First-principles data

* CuSn2 (Fm-3m), on the lattice of IrSn2: GGA-PBEsol Hill shear modulus 12.84 GPa, polycrystalline Young's modulus (Hill) 36.61 GPa, elastic constant C11 127.1 GPa, elastic constant C12 58.84 GPa, elastic constant C44 5.74 GPa, Poisson's ratio (Hill) 0.425
* VCo2Sn (Fm-3m): r2SCAN meta-GGA (remark: doubtful: this method may have relaxed the cell to another structure than the given one) Hill shear modulus 66.26 GPa, polycrystalline Young's modulus (Hill) 178.2 GPa
* Ca2LaNaSe4 (Cmmm): PET-OMAD-S (machine-learned potential) Hill shear modulus 22.19 GPa, polycrystalline Young's modulus (Hill) 56.56 GPa, Poisson's ratio (Hill) 0.275, vL (polycrystal) 4.042 km/s, polycrystalline transverse sound velocity 2.252 km/s, Debye temperature (elastic) 250.5 K
* CoCuP (F-43m), on the lattice of CoCuAs: PET-OMat-S (machine-learned potential) Hill shear modulus 38.67 GPa, polycrystalline Young's modulus (Hill) 97.38 GPa, elastic constant C11 110.8 GPa, elastic constant C12 45.63 GPa, elastic constant C44 43.37 GPa, Poisson's ratio (Hill) 0.259